DFT results

[transition-state theory on optB88-vdW//r²SCAN+rVV10 (no better than guessing on published processes)] bare Mo(110) versus amorphous SiO2 with 4.1 OH per nm², initial uptake of bis(ethylbenzene)molybdenum after the inhibitor bis(dimethylamino)dimethylsilane (100 Pa; a layer with a one-molecule gap in each cell wherever it stays), precursor at 10 Pa (remark: r2SCAN+rVV10 missed its lab check on sticking probabilities; first steps on ideal surfaces, not a film's selectivity; one patch of a glass that a learned potential made; the slab has a lower form; this approach missed its lab check on selectivity; uptake on Mo(110) may be too high; uptake on SiO2 is rough): log10(R_Mo(110)/R_SiO2) for uptake at 150 °C = 21.1, log10(R_Mo(110)/R_SiO2) for uptake at 250 °C = 18.2, log10(R_Mo(110)/R_SiO2) for uptake at 350 °C = 16.6